Calculated properties

Task: estimate the r2SCAN result for Hf0.9Be0.1O1.9 on molybdenum diselenide monolayer (remark: a learned potential made the glass; this method failed its lab check).
Answer: gate insulator density ρ_ins 8.677 g/cm3 and electronic dielectric constant of the gate insulator 4.066

Task: estimate the r2SCAN result for Mg0.5Si0.5O1.29N0.14 on gallium nitride (remark: a learned potential made the glass).
Answer: gate insulator density ρ_ins 2.527 g/cm3 and electronic dielectric constant of the gate insulator 2.503

Task: estimate the r2SCAN result for amorphous Be0.6Y0.4O1.2 on GaN (remark: a learned potential made the glass).
Answer: gate insulator density ρ_ins 4.025 g/cm3 and electronic dielectric constant of the gate insulator 3.315

Task: estimate the r2SCAN result for La0.8Sr0.2O1.4 on 4H-SiC (remark: a learned potential made the glass).
Answer: gate insulator density ρ_ins 5.525 g/cm3 and electronic dielectric constant of the gate insulator 3.875

Task: estimate the r2SCAN result for Ti0.6P0.4O2.2 on gallium nitride (remark: a learned potential made the glass).
Answer: gate insulator density ρ_ins 2.464 g/cm3 and electronic dielectric constant of the gate insulator 3.133

Q: What does r2SCAN give for amorphous B0.8Hf0.2O1.6 on monolayer MoTe2 (remark: a learned potential made the glass; this method failed its lab check)?
A: The gate insulator density ρ_ins is 3.179 g/cm3 and the electronic dielectric constant of the gate insulator is 2.366.

Task: estimate the r2SCAN result for Mg0.9Hf0.1O0.8N0.2 on 4H-SiC (remark: a learned potential made the glass).
Answer: gate insulator density ρ_ins 3.816 g/cm3 and electronic dielectric constant of the gate insulator 3.491

Q: What does r2SCAN give for amorphous PrScO3 on GaN (remark: a learned potential made the glass)?
A: The gate insulator density ρ_ins is 5.162 g/cm3 and the electronic dielectric constant of the gate insulator is 4.100.